Hf3Zr3IrAl2 (P-62m) | r²SCAN, quasi-harmonic to first order | mean linear thermal expansion coefficient at room temperature from r2SCAN 8.0 ppm/°C | mean linear CTE (300–1000 K, r2SCAN) 8.5 ppm/°C | average Grüneisen parameter at room temperature (r2SCAN) 1.44 | r2SCAN thermal pressure coefficient at room temperature 2.83 MPa/K
LaPdHg (P-62m) | r²SCAN | V/N 23.8 Å^3/atom